First-principles data

rev-vdW-DF2 gives the band of the torsion of OH bonded to Ga (5 modes per cell) on GaN(10-10) with OH and H coadsorbed one per site on all first-layer Ga and N atoms respectively (A_cell = 1.0 nm²) a harmonic wavenumber (intensity-weighted mean) of 496 cm-1.
r2SCAN gives an In atom (bonded to 5 O; 3.72 Å from the defect) at interstitial H (charge +1; as a hydroxyl; nearest metals In at 2.5 Å, In at 2.6 Å, In at 2.7 Å, In at 2.8 Å and In at 2.9 Å) in In2O3 (amorphous) (remark: such values missed their lab check, which had only other elements; a learned potential made the glass) a quadrupole coupling C_Q of ¹¹⁵In of 220 MHz and a field-gradient asymmetry η of 0.89.
DD-PBE0 on HSE06 geometries predicts that Mn_Al in 2H-AlN (charge +1, spin 3/2, about Cs symmetry, nucleus: Al with 4 N at 1.87 to 1.94 Å, 3.13 Å from the atom with the most spin) has a quadrupole coupling eQVzz/h of ²⁷Al of 4.91 MHz and a net spin on the atom (in its Voronoi cell) of 0.006 electrons.
ωB97M-V//ωB97X-D3(BJ) gives the abstraction reaction Ga(C2H5)3 + Br → Ga(C2H4)(C2H5)2 + HBr in the gas phase a reaction enthalpy at 298 K of 14.0 kJ/mol, a Gibbs energy of reaction at 100 °C and 1 bar of 5.5 kJ/mol, a Gibbs energy of reaction at 200 °C and 1 bar of 2.4 kJ/mol, a Gibbs energy of reaction at 300 °C and 1 bar of -1.0 kJ/mol and a Gibbs energy of reaction at 400 °C and 1 bar of -4.4 kJ/mol.
HISS predicts that the (Sb_Si–C_i) defect complex in diamond cubic Si (total spin moment of 0 μB in the +1 charge state and 1 μB in the 0 charge state) (remark: such values missed their lab check) has an emission width at 0 K (electron capture at charge +1) of 0.06 eV and an emission width at 0 K (hole capture at charge 0) of 0.16 eV.
ωB97X-D3(BJ) gives the transition state of the gas-phase silylation NbH3Cp2 + Si2H6 → NbH2(SiH3)Cp2 + SiH4 (singlet path) a Nb-H distance (breaking bond) of 1.75 Å, a Nb-H Mayer bond order (breaking bond) of 0.65, a Si-Si distance (breaking bond) of 2.43 Å, a Si-Si Mayer bond order (breaking bond) of 0.73, a Nb-Si distance (forming bond) of 3.05 Å and a Nb-Si Mayer bond order (forming bond) of 0.38.
RPBE + transition-state theory with a kT/h prefactor gives a Si dangling bond (backed by three Si) near the interface of HfSiO4 on Si(001) (0.5 Å into the Si from interface 2, the lower (001) face of Si against HfSiO4, total charge 0, reaction: Si-H + H′2 → Si-H′ + HH′) (remark: one path at one site in one model; the same calculation in HSE06 missed its lab check) a log10 of the zero-point-corrected forward rate per second (at 125 °C) of -15.4, a log10 of the zero-point-corrected forward rate per second (at 400 °C) of -3.6, a log10 of the zero-point-corrected reverse rate per second (at 125 °C) of -16.3 and a log10 of the zero-point-corrected reverse rate per second (at 400 °C) of -4.1.
r2SCAN predicts that a Zn atom (bonded to 4 O; 3.20 Å from the defect) at interstitial H (charge -1; as H on metal; nearest metals Zn at 1.8 Å, Zn at 1.8 Å, Zn at 2.5 Å, Zn at 2.7 Å and In at 3.0 Å) in a-InGaZnO (In:Ga:Zn = 1:1:2) (remark: such values missed their lab check; a learned potential made the glass; usually not the lowest form at this charge) has a quadrupole coupling C_Q of ⁶⁷Zn of 42.4 MHz and a field-gradient asymmetry η of 0.10.